Computed values

When ScGeSbSe₄ (R3m, #160) ((0001)-plane biaxial strain: -0.8%) is calculated with LDA, the density of states within about 0.2 eV of the Fermi level is 0.098 states/eV per atom, the energy relative to the unstrained cell is 1.077 meV/atom and the mean in-plane stress, positive in tension is -0.835 GPa.